Computed values

anatase TiO₂, titanium-site aluminum (Al_Ti), charge 0, spin 1/2, about Cs symmetry, nucleus: O with 1 Al at 1.94 Å and 2 Ti at 2.07 to 2.28 Å, with the most spin by DD-PBE0 on HSE06 geometries (remark: a lower, rearranged state exists) -> isotropic ¹⁷O hyperfine coupling a -42.9 MHz, axial ¹⁷O hyperfine coupling b (A∥ = a + 2b) -124 MHz, quadrupole coupling eQVzz/h of ¹⁷O -13.6 MHz, net spin on the atom (in its Voronoi cell) 0.838 electrons
alpha-quartz SiO2 in P3221, Nb on Si's site, charge 0, spin 1/2, about C2 symmetry, nucleus: O with 2 Si at 1.61 to 1.62 Å, 3.55 Å from the atom with the most spin, mean of 2 alike by r2SCAN on HSE06 geometries (remark: in a test radical the isotropic part was over 25% off the all-electron value) -> isotropic ¹⁷O hyperfine coupling a -1.28 MHz, axial ¹⁷O hyperfine coupling b (A∥ = a + 2b) -0.38 MHz